Simulation summary

At the DFT-HSE06 level, Y3Zr(PO4)4 [P1] shows a calculated smallest direct gap of 2.73 eV.